DFT results

| Compound | Symmetry | Case | Theory | Remark | Result |
|---|---|---|---|---|---|
| Na₂ZnO₂ | I4/mmm, tetragonal | - | HSE06 | - | computed Eg 3.19 eV |
| B₄PAsSb₂ | Amm2, orthorhombic | (010) plane strained biaxially by -0.75% | PET-MAD-S 1.6+D3(BJ) (machine-learned potential) | - | average κL at 300 K 161.9 W m⁻¹ K⁻¹; average κL at 300 K (isotopically pure) 191.5 W m⁻¹ K⁻¹ |
| Hf₂RuN₃ | Immm, orthorhombic | - | HSE06 | - | cell volume per atom 11.0 A^3/atom |
| Zr₂PdSi₂ | Immm, orthorhombic | - | LDA | doubtful: it includes the strain energy of another functional's geometry | formation energy per atom -1.00 eV/atom |
| SrRuCoAs₂ | I4̄m2, tetragonal | - | MACE-MPA-0 (machine-learned potential) | without LO-TO splitting | highest Γ-point phonon frequency 267 cm^-1 |
| CdPb₂S₃ | Immm, orthorhombic | - | PET-OMat-S (machine-learned potential) | - | isotropic shear modulus μ (Hill approximation) 21.35 GPa; Hill-averaged Young's modulus 56.55 GPa; Hill-averaged Poisson ratio 0.325; longitudinal sound velocity vl (polycrystalline) 3.452 km/s; S-wave velocity of the polycrystalline material 1.760 km/s; Debye temperature from elastic constants 200.7 K |
| Ga₂Al₃N₃P₂ | R3m, rhombohedral | pressure: 2.5 GPa | HSE06 | - | cell volume per atom 13.9 A^3/atom |
| cobalt metastannate (CoSnO₃) | R3̄, rhombohedral | - | PBEsol+SOC | - | DOS near EF (about ±0.2 eV) 0.650 states/eV per atom; maximum atom-resolved spin moment 2.578 Bohr magnetons; magnitude of the largest atomic orbital magnetic moment 0.168 Bohr magnetons |
| Li₂SrPbP₂ | P3̄m1, trigonal | - | SevenNet-l3i5 (machine-learned potential) | - | single-crystal elastic constant C44 28.82 GPa; Hill-averaged Poisson ratio 0.251; longitudinal sound velocity vl (polycrystalline) 4.168 km/s; S-wave velocity of the polycrystalline material 2.403 km/s; Debye temperature from elastic constants 287.1 K |
| RhAl7 | P4/mmm | - | PET-OMAD-S (machine-learned potential) | - | cell volume per atom 15.2 A^3/atom |
| InGa₅P₅Sb | P3m1, trigonal | - | GFN1-xTB (tight binding) | without LO-TO splitting | highest Γ-point phonon frequency 365 cm^-1 |
| Sc₃Au₂Cu | P4/mmm, tetragonal | - | mBEEF | - | DOS near EF (about ±0.2 eV) 0.617 states/eV per atom |